According to PET-OMAD-S (machine-learned potential), Ti₄GeC₂P (P6̄m2) has a formation energy of -1.02 eV atom⁻¹. At the BEEF-vdW level, SnGaLi (Fmmm) (remark: doubtful: it relaxed to a cell whose proportions differ from the given one's by over 8%) shows a formation energy of -0.13 eV atom⁻¹. At the LDA level, Ga₂S₂Te (Cc) (remark: doubtful: it includes the strain energy of another functional's geometry) shows a formation energy of -0.55 eV atom⁻¹. At the r2SCAN+SOC level, TlAgSiSe₄ (I4̄) shows a formation energy of -0.37 eV atom⁻¹. According to rMS-RPBEl, Cd2Be2SSe3 (P3m1) has a formation energy of -0.59 eV atom⁻¹. According to OFR2, Ca2In (I4/mmm) has a formation energy of -0.36 eV atom⁻¹. At the r²SCAN level, InFe₆Si (P4/mmm) (remark: doubtful: it relaxed to a cell whose proportions differ from the given one's by over 8%) shows a formation energy of -0.01 eV atom⁻¹. At the HSE06 level, SrMo2O4 (I41/amd) shows a formation energy of -2.01 eV atom⁻¹. According to MACE-MPA-0 (machine-learned potential), MoV₂Si₂ (P4/mbm) has a formation energy of -0.49 eV atom⁻¹. At the LDA level, ordered Ti₀.₅Hf₀.₅S₂ (P6̄m2) (remark: doubtful: it includes the strain energy of another functional's geometry) shows a formation energy of -1.37 eV atom⁻¹. According to r2SCAN+rVV10, NiBaF₆ (R3̄m) has a formation energy of -2.82 eV atom⁻¹. At the PET-MAD-S 1.6 (machine-learned potential) level, WLaN₃ (Pmc2₁) shows a formation energy of -1.24 eV atom⁻¹.